Within LDA, Ca3AlGa2Si2TaO14 (C2) (remark: doubtful) is found to have an orientationally averaged effective hole mass (harmonic average) of 3.416 mₑ.

Al5N2P3 (Imm2) was studied in MS2, where its orientationally averaged effective hole mass (harmonic average) equals 0.487 mₑ.

LiCaBi (P63mc) was studied in r²SCAN, where its orientationally averaged effective hole mass (harmonic average) equals 0.590 mₑ.

Within TASK, Cs2SiClBr5 (I4mm) (remark: doubtful) is found to have an orientationally averaged effective hole mass (harmonic average) of 1.896 mₑ.

Rb5TlC2O6F2 (Pm) was studied in r²SCAN (remark: doubtful), where its orientationally averaged effective hole mass (harmonic average) equals 6.504 mₑ.

PbCaRb2O4 (P2/m) was studied in r²SCAN, where its orientationally averaged effective hole mass (harmonic average) equals 1.465 mₑ and its ω_max(Γ) of the simulation cell equals 461.7 1/cm.

Within rSCAN, Ga4Ni4NbTa3 (P-43m) is found to have an orientationally averaged effective hole mass (harmonic average) of 0.212 mₑ.

Ti2PtS4Se2 (C2/m) was studied in r2SCAN+D3(BJ), where its orientationally averaged effective hole mass (harmonic average) equals 0.433 mₑ.

Within r²SCAN, Bi4Pt4Ti2Hf (I-42m) (remark: doubtful) is found to have an orientationally averaged effective hole mass (harmonic average) of 0.682 mₑ.

Ca2AuO2Br (R-3m) was studied in r²SCAN (remark: doubtful), where its orientationally averaged effective hole mass (harmonic average) equals 7.329 mₑ.

LiGaS2 (I-42d) was studied in r2SCAN+SOC, where its orientationally averaged effective hole mass (harmonic average) equals 0.622 mₑ.

Li2H4O2BrI (Pmm2) was studied in mTASK (remark: doubtful), where its orientationally averaged effective hole mass (harmonic average) equals 0.935 mₑ.

BaCsSb (P4/nmm) was studied in optB88-vdW, where its orientationally averaged effective hole mass (harmonic average) equals 0.935 mₑ.

Al3PAsSb (Cm) was studied in optPBE-vdW (remark: doubtful), where its orientationally averaged effective hole mass (harmonic average) equals 0.425 mₑ.

CdMgGe2P4 (I-4) was studied in GLLB-SC, where its orientationally averaged effective hole mass (harmonic average) equals 0.324 mₑ.

Within TM, RhNaTe2 (R-3m) (remark: doubtful: the gap is so narrow that the bands may be inverted) is found to have an orientationally averaged effective hole mass (harmonic average) of 0.591 mₑ.

GaRhTiMg (F-43m) was studied in LAK (remark: doubtful), where its orientationally averaged effective hole mass (harmonic average) equals 0.879 mₑ.

PbGe2SSeTe (I4mm) was studied in revTPSS, where its orientationally averaged effective hole mass (harmonic average) equals 0.097 mₑ.

ZrCs2Br6 (P-3m1) was studied in r²SCAN (remark: doubtful), where its orientationally averaged effective hole mass (harmonic average) equals 1.513 mₑ.

Within EV93, MgGeN2 (R-3m) is found to have an orientationally averaged effective hole mass (harmonic average) of 0.711 mₑ.

Zr2CN4 (P-3m1) was studied in PBEsol, where its orientationally averaged effective hole mass (harmonic average) equals 2.625 mₑ, its polycrystalline shear modulus in the Voigt-Reuss-Hill approximation equals 33.37 GPa, its isotropic Young's modulus in the Voigt–Reuss–Hill (VRH) scheme equals 93.96 GPa, its elastic tensor component C11 equals 230.2 GPa and its elastic tensor component C12 equals 146.8 GPa.

RbClF6 (R-3m) was studied in r2SCAN+D3(BJ)-ATM, where its orientationally averaged effective hole mass (harmonic average) equals 4.560 mₑ.

V2HgO6 (C2/m) was studied in MVS (remark: doubtful), where its orientationally averaged effective hole mass (harmonic average) equals 2.233 mₑ.

BiYAg2Te4 (P2/m) was studied in mBJ (remark: doubtful: the gap is so narrow that the bands may be inverted), where its orientationally averaged effective hole mass (harmonic average) equals 0.205 mₑ.